Computed values

HSE06 on r²SCAN+rVV10 geometries predicts that 2H-stacked MoS2 (P63/mmc) in which phosphorus substitutes for 1.56% of the sulfur atoms (impurity density 5.8×10²⁰ cm⁻³) (non-SOC calculation, bulk layered phase, ordered array of charge-neutral dopants, undoped lattice constants from r2SCAN+rVV10) (remark: not checked against measurements) has a number of free holes per dopant atom of 1 and a calculated E_C − E_V of the undoped host of 1.489 eV.